Calculated properties

hexagonal MoPt₃ (space group P6₃/mmc) by PBEsol+DMFT => calculated bandgap energy 0.00 eV
orthorhombic TaPt₂Ni (space group F222) by HISS => calculated bandgap energy 0.00 eV